Computed values

Mg5Sc6Al (Cmmm, #65)
functional: TM
DOS near E_F (about ±0.4 eV): 0.941 states/eV per atom

Sc4Ga5Al (P4/m, #83), neutral vacant Ga site (4-fold site), 30-atom cell
functional: r²SCAN
DOS near E_F (about ±0.4 eV): 0.465 states/eV per atom

Sc3AsTe2 (C2/c)
functional: r²SCAN
DOS near E_F (about ±0.4 eV): 0.542 states/eV per atom

Pt2Ni3 (I4/mmm, #139), Cu substitutional on Pt, 1 in 10
functional: GGA-PBEsol
DOS near E_F (about ±0.4 eV): 1.502 states/eV per atom
spin polarization near the Fermi level: -43.50 %
net spin magnetic moment per cell: 11.43 Bohr magnetons
maximum site-projected spin moment: 0.709 Bohr magnetons

Ti6Ga2C (P-62m, #189), Zr substitutional on Ti (14-fold site), 1 in 18
functional: GGA-PBEsol
DOS near E_F (about ±0.4 eV): 0.940 states/eV per atom

MgSc3Ir2 (P4/mmm)
functional: r2SCAN+SOC
DOS near E_F (about ±0.4 eV): 0.455 states/eV per atom

Hf2Al2Si2C5 (R3m, #160)
functional: GGA-PBEsol
DOS near E_F (about ±0.4 eV): 0.164 states/eV per atom

V5RhSi2 (P-4m2, #115), neutral vacant vanadium site (site 1 of 2), 32-atom cell
functional: HSE
DOS near E_F (about ±0.4 eV): 0.551 states/eV per atom